bismuth triazide (Bi(N₃)₃) (P1̄, No. 2), (010)-oriented surface by band alignment (HSE06, as a correction to r2SCAN+rVV10) -> limiting barrier from silicon by HSE06 -0.15 eV, barrier for holes from silicon by HSE06 at the most stable face 2.01 eV, barrier for electrons from silicon by HSE06 at the most stable face -0.15 eV